{"compound": "isolated Co adatom on a pseudomorphic Ni monolayer on Cu(100)", "method": "PBEsol", "remark": "the same calculation in r2SCAN+rVV10 missed its lab check on metal adatoms; the added element's arrangement is assumed", "adsorption energy from the free atom (negative if bound) [eV]": -5.182}
{"compound": "SiGe:Sn (F-43m, N_Sn = 7.3×10²⁰ cm⁻³, 3.12% of Si sites)", "system": "periodically doped ordered alloy, neutral impurities, r2SCAN cell parameters from before doping, excluding SOC", "method": "LAK on r2SCAN geometries", "remark": "not checked against measurements", "number of free carriers per dopant in the host's bands": 0.00}
{"compound": "one vanadium atom on a suspended hexagonal BN single layer containing a double vacancy", "method": "RPBE on r2SCAN+rVV10 geometries", "remark": "not checked against measurements; leaving the opening costs more", "barrier to pass through the sheet from where it lands [eV]": 0.62}
{"compound": "4H-SiC", "system": "cobalt at an interstitial site", "method": "DD-RSH-CAM", "remark": "a lower state may be missing; this method missed its lab check on levels", "zero phonon line (electron capture at charge +2) [eV]": 2.70, "relaxation energy (electron capture at charge +2) [eV]": 0.42, "mean phonon energy (electron capture at charge +2) [meV]": 91, "lower bound on the Huang Rhys factor (electron capture at charge +2)": 4.6, "classical barrier to nonradiative capture (electron capture at charge +2) [eV]": 3.06, "emission peak if radiative (electron capture at charge +2) [eV]": 2.27}
{"compound": "TiO2 in the rutile structure with Dy on 2 of the Ti sites and 1 O site left vacant in 12 formula units", "system": "lowest in energy of the configurations sampled, zero-stress P1 structure, undistorted rutile axes a ≤ b, monodomain at 0 K with strain held fixed", "method": "r2SCAN+rVV10 with PBEsol's Born charges and ε∞", "remark": "this method missed its lab check; the rutile cell is partly reconstructed; the rutile cell can't hold a distortion that may lower it; functionals disagree over twofold along one direction; the cell is polar, so this may be a frozen ferroelectric's response; undoped rutile TiO2 comes out much too soft", "lowest principal static permittivity": 22.0, "middle principal static permittivity": 52.0, "highest principal static permittivity": 64.8}
{"compound": "aqueous complex formation ([Co(HO2)(H2O)5]^2+ + HO2^- = [Co(H2O2)(O2)(H2O)4]^+ + H2O)", "system": "ligand, in any protonation state: peroxide", "method": "r2SCAN-D4/SMD//B3LYP-D4 with 12 explicit outer waters", "remark": "the same calculation in ωB97M-V/SMD missed its lab check; the method's mean absolute error on like measurements is 1.9 log units; a ligand is largely a radical, so the oxidation state is only formal", "log10 of the binding constant at 25 °C": 10.5}
{"compound": "Al_Hf–V_O pair at the 180° domain wall lying in the (100) plane of the polar o-phase (Pca2₁) of Hf0.5Zr0.5O2", "system": "opposite tetragonal pattern in the two domains, no polar-layer offset, cation species alternating plane by plane along [001], defect complex of charge +1 at fractional coordinates (0, 0, 0) and (0.25, -0.25, -0.25) of the nonpolar parent phase, 3-fold oxygen site, one complex per 51 Å² of wall", "method": "PBEsol on r2SCAN+rVV10 geometries", "remark": "not checked against measurements; the defect partly reverses its neighbours; the defect changes its form as the wall passes; uncorrected for its images' field, which can attract the wall", "size of its energy difference between the two domains [eV]": 0.526}
{"compound": "the gas-phase reaction Zn(C2H5)(dmap) → Zn(C2H5) + dmap", "system": "dmap: 1-dimethylamino-2-propoxide", "method": "optB88-vdW//PBE0-D3(BJ)", "remark": "not checked against measurements", "reaction enthalpy at 298 K [kJ/mol]": 341.1}
{"compound": "amorphous SiO2 with 4.1 OH per nm²", "system": "band of the Si-O stretch of OH bonded to Si (mixed with the bend of OH bonded to Si; motion of the slab's own bonds; one mode per cell) at the reacting site after the step O-H* + SiH2I2 → O-SiH2I* + HI, 1.5 nm² cell", "method": "PBEsol", "remark": "not checked against measurements; one small patch, and a learned potential made the glass; the product may have lower forms", "infrared intensity (per cell, field normal to the surface) [km/mol]": 53}
{"compound": "GeCl3 + SiCl4 abstraction channel of the gas-phase GeCl4 + SiCl3 reaction", "method": "transition-state theory with Eckart tunneling on r2SCAN-D4//ωB97X-D3(BJ)", "log10 of the rate constant in cm³ molecule⁻¹ s⁻¹ (100 °C, high-pressure limit)": -14.9, "log10 of the rate constant in cm³ molecule⁻¹ s⁻¹ (200 °C, high-pressure limit)": -14.7, "log10 of the rate constant in cm³ molecule⁻¹ s⁻¹ (300 °C, high-pressure limit)": -14.6, "log10 of the rate constant in cm³ molecule⁻¹ s⁻¹ (400 °C, high-pressure limit)": -14.5}
{"compound": "bare Pt(111)", "system": "one impact of a neutral 14.3 eV Xe atom, incident at 45° from the normal, on a line that passes 1.59 Å from Pt at the top and 1.69 Å from Pt at the top, slab at 0 K", "method": "r2SCAN molecular dynamics", "remark": "one trajectory, not a mean", "kinetic energy of the atoms that stay (at the run's end, after 328 fs) [eV]": 2.64, "gain in potential energy (at the run's end, after 328 fs) [eV]": 1.98, "energy carried off by the damping that stands for the surrounding solid (at the run's end, after 328 fs) [eV]": 1.42}
{"compound": "decomposition of SiCl3OCH(CH3)2* into SiCl2OCH(CH3)2* and Cl* over Si/Ti-terminated TiSi2(131) in the C54 phase (lattice constants ordered a < b < c)", "method": "RPBE//rev-vdW-DF2", "remark": "not checked against measurements", "reaction energy (each species adsorbed separately) [eV]": -2.27}
{"compound": "amorphous InGaZnO4 (cooled at 3 K/ps)", "system": "O atom (bonded to 3 In; 2.21 Å from the defect) at interstitial H (charge +1; as a hydroxyl; nearest metals Zn at 2.4 Å, In at 2.6 Å, In at 2.7 Å, In at 2.8 Å and In at 2.8 Å)", "method": "LAK on r2SCAN geometries", "remark": "such values missed their lab check; a learned potential made the glass", "quadrupole coupling C_Q of ¹⁷O [MHz]": 3.96}
{"compound": "amorphous Ga-Zn-O with Ga:Zn = 5:1", "system": "Ga atom (neighbours O at 1.79, 1.86 and 1.90 Å; H at 1.59 Å; nearest metal Ga at 3.05 Å; 1.59 Å from the defect) at an O vacancy holding one H (charge 0; as H on metal; the missing O was bonded to 3 Ga; nearest metals Ga at 1.8 Å, Ga at 2.0 Å, Ga at 2.1 Å, Ga at 3.2 Å and Ga at 3.4 Å)", "method": "LAK on r2SCAN geometries", "remark": "not checked against measurements; a learned potential made the glass; it may ionize in a larger cell; the isotropic part lacks core polarization; this form is never the stable one in HSE06", "isotropic ⁶⁹Ga hyperfine coupling [MHz]": 108, "principal ⁶⁹Ga hyperfine value (smallest in size) [MHz]": 98.0, "principal ⁶⁹Ga hyperfine value (middle in size) [MHz]": 99.0, "principal ⁶⁹Ga hyperfine value (largest in size) [MHz]": 125}
{"compound": "Se on P's site in free-standing monolayer phosphorene", "method": "HSE06", "remark": "a charge is only barely stable; such values missed their lab check", "transition level above valence band (0/-1) [eV]": 1.55, "transition level below conduction band (0/-1) [eV]": 0.04, "transition level relative to the vacuum level (0/-1) [eV]": -3.91}
{"compound": "gaseous SnH2(NCMe)⁻", "system": "doublet, in loosely held pieces, anion of: (acetonitrile)dihydridotin", "method": "ωB97X-D3(BJ)", "Hirshfeld charge on the Sn atom [e]": -0.50, "Hirshfeld spin population on the Sn atom": 0.93}
{"compound": "the gas-phase dissociative ionization e⁻ + CoCl2(tmeda) → CoCl2 + tmeda⁺ + 2 e⁻", "system": "tmeda: tetramethylethylenediamine", "method": "PBE0-D3(BJ)//ωB97X-D3(BJ)", "remark": "not checked against measurements", "thermochemical threshold energy at 0 K [eV]": 9.04}
{"compound": "hexagonal close-packed Re", "method": "HSE06", "remark": "not checked against measurements; the lattice has imaginary phonons at 295 K in one or more functionals", "Fermi surface area summed over both spins [Å⁻²]": 48.4, "mean Fermi velocity [×10⁵ m/s]": 8.07, "density of states at the Fermi level [states/(eV atom)]": 0.591}
{"compound": "wurtzite AlN with Mg on 8.33% of the cation sites and Si on 8.33% of the cation sites", "system": "stress-free, one quasi-random Al40Mg4Si4N48 cell, single domain", "method": "LDA", "remark": "not checked against measurements", "elastic constant C11 [GPa]": 380, "elastic constant C12 [GPa]": 140, "elastic constant C13 [GPa]": 111, "elastic constant C33 [GPa]": 349, "elastic constant C44 [GPa]": 111}
{"compound": "free pair of neutral neon and platinum atoms", "system": "ΔE = E_pair − ΣE_atom, lowest electronic state identified", "method": "scalar-relativistic CCSD(T)", "remark": "not checked against measurements; lacks spin-orbit coupling, which matters here", "interaction energy (1.5 Å apart) [eV]": 7.337, "interaction energy (1.6 Å apart) [eV]": 4.520, "interaction energy (1.8 Å apart) [eV]": 1.855, "interaction energy (2 Å apart) [eV]": 0.920, "interaction energy (2.2 Å apart) [eV]": 0.518, "interaction energy (2.4 Å apart) [eV]": 0.243}
{"compound": "(0001)-oriented α-phase Al2O3 (initially adsorbate-free) with 2 Cl substituted per O removed, at 2.9 O removed per nm²", "system": "reaction O(surface) + 2 HCl(g) → 2 Cl(surface) + H2O(g), 1.37 nm^2 surface supercell", "method": "(RPA+rSE)@PBEsol//r2SCAN+rVV10", "remark": "not checked against measurements", "mean reaction energy (from zero up to this coverage) [eV]": -1.27}
{"compound": "the gas-phase reaction Sn(NMe2)4 + HF → SnF(NMe2)3 + HNMe2", "method": "transition-state theory on ωB97M(2)//PBE0-D3(BJ)", "remark": "not checked against measurements; the reactants first form a complex; the barrier from the reactants' complex may be much higher; at the collision or kT/h limit", "log10 of the rate per molecule in s⁻¹ under 100 Pa of the co-reactant (400 °C)": 6.9}
{"compound": "bare (101)-oriented anatase TiO2 surface", "system": "etch step *Ti + *OH + HBr(g) → *Ti-Br + H2O(g) (HBr turning OH into H2O; once the site has reacted with 1 HBr), supercell cross-section 1.16 nm²", "method": "HSE06-D3(BJ)//r2SCAN+rVV10", "remark": "not checked against measurements; the barrier may be largely the molecule's release from another site", "activation barrier (from the adsorbed state) [eV]": 0.58, "transition-state energy (relative to the separated reactants) [eV]": -0.22, "reverse barrier (from the adsorbed products) [eV]": 0.60, "overall barrier (largest rise from any state to a later one, desorption included) [eV]": 0.71}
{"compound": "clean W(110)", "system": "ordered monolayer of the amine C12H27N (R-NH2 → RNH2*, R = dodecyl), 1-molecule cell, 3.54 molecules/nm²", "method": "optB88-vdW on rev-vdW-DF2 geometries", "remark": "this kind of calculation missed its lab check; such changes were mostly too negative; noisy by about 0.05 eV", "change in work function on coating [eV]": -2.60}
{"compound": "Ni/Si-terminated NiSi(111) with F in a subsurface interstitial position", "system": "axes b < a < c, 1.3 F atoms/nm², most stable site 2.15 to 4.3 Å deep", "method": "rev-vdW-DF2", "remark": "a host atom moved far off its site", "vibrational frequency of F in the fixed host (lowest of three modes) [cm⁻¹]": 158, "vibrational frequency of F in the fixed host (middle of three modes) [cm⁻¹]": 188, "vibrational frequency of F in the fixed host (highest of three modes) [cm⁻¹]": 368}
{"compound": "stack of amorphous Al2O3 on bixbyite In2O3(001)", "system": "IF2", "method": "HISS", "remark": "one small model of the interface; the same calculation in HSE06 missed its lab check", "valence band offset (VBM of bixbyite In2O3 less that of amorphous Al2O3) [eV]": -0.40, "conduction band offset (CBM of amorphous Al2O3 less that of bixbyite In2O3) [eV]": 3.36}
{"compound": "the gas-phase protolysis MoOCl4 + HN(CH3)2 → MoO(N(CH3)2)Cl3 + HCl", "method": "ωB97M-V//ωB97X-D3(BJ)", "remark": "this method missed its lab check on activation energies", "activation enthalpy at 298 K (from separated reactants, singlet path) [kJ/mol]": 23.4}
{"compound": "Si", "system": "vacancy–nitrogen complex (V_Si–N_Si), charge 0, spin 1/2, about Cs symmetry, nucleus: N with 3 Si at 1.83 Å, part of the defect, 4.41 Å from the atom with the most spin", "method": "HSE06", "isotropic ¹⁴N hyperfine coupling a [MHz]": 0.38, "axial ¹⁴N hyperfine coupling b (A∥ = a + 2b) [MHz]": 0.22, "quadrupole coupling eQVzz/h of ¹⁴N [MHz]": -3.39, "field-gradient asymmetry η": 0.02, "net spin on the atom (in its Voronoi cell) [electrons]": 0.005, "net p spin on the atom (in its PAW sphere) [electrons]": 0.002}
{"compound": "intermediate in the aqueous oxidation of the Si-Ge bond of Si(GeH3)(OH)2-GeH3 (a cluster model of SiGe) by H2O2 with HF", "system": "3 further explicit waters, etchant at 1 mol/L, its parts already together, multistep oxidation; at this point: adduct", "method": "ωB97M-V/SMD//B3LYP-D4", "Si-Ge Wiberg bond order (bond to the leaving group)": 0.91, "intrinsic atomic orbital charge on the central Si [e]": 1.11, "intrinsic atomic orbital charge on the leaving Ge [e]": 0.16}
{"compound": "AlH(acac) adsorbed on Al-terminated RuAl(100)", "system": "acac: acetylacetonate", "method": "r2SCAN+rVV10//rev-vdW-DF2", "remark": "the same calculation in rev-vdW-DF2 missed its lab check", "formation energy (against Al(s), CH4(g), H2O(g) and H2(g)) [eV]": 2.40}
{"compound": "ZrSi", "space_group": "Cmcm", "system": "randomly placed Zr vacancies, 6.2 per 100 lattice sites, or 12% of the Zr sites", "method": "PBEsol", "density of states at the Fermi level [states/(eV atom)]": 0.44}
{"compound": "the reaction Ti(N(CH3)2)3(Cp)* → Ti(N(CH3)2)2(Cp)* + N(CH3)2* on N/Ti-terminated TiN(100)", "method": "harmonic transition-state theory on optB88-vdW//rev-vdW-DF2", "remark": "the same calculation in rev-vdW-DF2 missed its lab check on barriers", "log10 of the forward rate constant in s⁻¹ (200 °C)": -0.7, "log10 of the forward rate constant in s⁻¹ (300 °C)": 1.2, "log10 of the forward rate constant in s⁻¹ (400 °C)": 2.5, "log10 of the backward rate constant in s⁻¹ (300 °C, per site at unit coverages)": -11.3, "log10 of the reaction probability per collision from the gas (300 °C)": -8.6}